Calculated properties

crystal & space group & functional & remark & K/μ & speed of longitudinal sound waves [km s⁻¹] & transverse sound velocity [km s⁻¹] & mean sound speed [km s⁻¹] & Debye characteristic temperature [K] & minimum lattice thermal conductivity [W/(m K)] & measured \\
\hline
tetragonal YPt$_2$In$_7$ & I4/mmm, tetragonal & r2SCAN & metallic, and in good metals electrons carry most of the heat & 2.16 & 3.83 & 2.05 & 2.29 & 240 & 0.55 & - \\
rhombohedral YFe$_3$ & R$\bar{3}$m, rhombohedral & r2SCAN & metallic, and in good metals electrons carry most of the heat & 1.98 & 5.21 & 2.86 & 3.19 & 379 & 0.97 & - \\
monoclinic C$_5$H$_9$Cl$_5$MoNO$_2$ & P2$_1$, monoclinic & r²SCAN+rVV10 & - & 1.91 & 3.25 & 1.81 & 2.01 & 255 & 0.69 & - \\
monoclinic Y$_2$Pd$_2$Cu$_3$ & C2/m, monoclinic & r2SCAN & metallic, and in good metals electrons carry most of the heat & 3.12 & 4.43 & 2.10 & 2.36 & 271 & 0.71 & - \\
cubic Eu$_3$Ir$_4$Ge$_4$ & I$\bar{4}$3m, cubic & r2SCAN & metallic, and in good metals electrons carry most of the heat & 2.56 & 4.22 & 2.14 & 2.40 & 262 & 0.63 & - \\
Suzuki-type Li$_6$CoCl$_8$ & - & r²SCAN+U & - & 1.53 & 4.93 & 2.92 & 3.23 & 368 & 0.88 & - \\
SrCrP2O7 & P21/c & r²SCAN+U & - & 1.83 & 5.67 & 3.18 & 3.54 & 450 & 1.2 & - \\
tetragonal ordered CuGa$_{0.5}$Al$_{0.5}$Se$_2$ & I$\bar{4}$2m, tetragonal & r2SCAN & - & 2.29 & 4.68 & 2.46 & 2.75 & 294 & 0.69 & - \\
orthorhombic Y$_2$CuS & Cmcm, orthorhombic & r2SCAN & metallic, and in good metals electrons carry most of the heat & 2.16 & 5.10 & 2.73 & 3.04 & 326 & 0.76 & - \\
trigonal VMnGaC & P$\bar{3}$m1, trigonal & r2SCAN & metallic, and in good metals electrons carry most of the heat & 1.52 & 6.97 & 4.13 & 4.58 & 603 & 1.7 & - \\
tetragonal Ca$_5$Zn$_2$Sb & I4/mcm, tetragonal & r2SCAN & metallic, and in good metals electrons carry most of the heat & 2.17 & 4.09 & 2.18 & 2.44 & 235 & 0.49 & - \\
Ca2MnAlSe5 & Cmc21 & r2SCAN & metallic, and in good metals electrons carry most of the heat & 2.26 & 4.04 & 2.13 & 2.39 & 247 & 0.56 & - \\
orthorhombic C$_6$H$_8$BKN$_4$ & Cmc2$_1$, orthorhombic & r²SCAN+rVV10 & - & 2.02 & 3.63 & 1.99 & 2.21 & 302 & 0.89 & - \\
Cr2TaTe6 & C2/m & r²SCAN+rVV10 & metallic, and in good metals electrons carry most of the heat & 2.07 & 2.68 & 1.46 & 1.62 & 160 & 0.34 & - \\
rhombohedral In$_3$O$_3$N & R$\bar{3}$m, rhombohedral & r2SCAN & - & 2.68 & 5.85 & 2.92 & 3.28 & 408 & 1.1 & - \\
tetragonal ScRuIn$_5$ & P4/mmm, tetragonal & r2SCAN & metallic, and in good metals electrons carry most of the heat & 2.21 & 4.12 & 2.19 & 2.45 & 261 & 0.60 & - \\
tetragonal BaCu$_2$GaS$_4$ & I$\bar{4}$2m, tetragonal & r2SCAN & metallic, and in good metals electrons carry most of the heat & 2.82 & 4.52 & 2.22 & 2.49 & 268 & 0.65 & - \\
triclinic Li$_4$P$_4$O$_8$N$_4$H$_4$·4H$_2$O & P$\bar{1}$, triclinic & r2SCAN & - & 1.69 & 5.68 & 3.26 & 3.63 & 509 & 1.5 & - \\
hexagonal Sc$_3$Zr$_3$CuTe$_2$ & P$\bar{6}$2m, hexagonal & r2SCAN & metallic, and in good metals electrons carry most of the heat & 1.56 & 5.46 & 3.21 & 3.56 & 382 & 0.86 & - \\
monoclinic SrAgScS$_3$ & P2$_1$/m, monoclinic & r2SCAN & - & 2.00 & 4.77 & 2.61 & 2.91 & 310 & 0.71 & - \\
ilmenite-type lithium tantalate & R$\bar{3}$, rhombohedral & r2SCAN & - & 2.34 & 4.57 & 2.39 & 2.67 & 356 & 1.0 & LiTaO3 (R3c): longitudinal speed of sound = 6.19 km/s, transverse speed of sound = 3.6 km/s, Debye temperature = 504 K (from elastic constants, tantalum-rich crystal) \\
orthorhombic ordered SrSn$_{0.25}$Si$_{0.75}$ & Pmm2, orthorhombic & r2SCAN & metallic, and in good metals electrons carry most of the heat & 1.40 & 4.67 & 2.82 & 3.12 & 300 & 0.60 & - \\
monoclinic Ca$_6$Ni$_5$O$_{15}$ & P2$_1$, monoclinic & r²SCAN+U & - & 1.96 & 6.69 & 3.69 & 4.11 & 544 & 1.5 & - \\
monoclinic C$_{13}$H$_{10}$N$_4$S & C2/c, monoclinic & r²SCAN+rVV10 & - & 2.01 & 3.69 & 2.02 & 2.25 & 307 & 0.90 & - \\